First-principles data

| Crystal | Method | ZPE correction (permeation TS minus free-gas reference) [eV] |
|---|---|---|
| one HF molecule on free-standing graphene with a four-atom hole (one C and its three neighbours) | r2SCAN+rVV10 | 0.066 |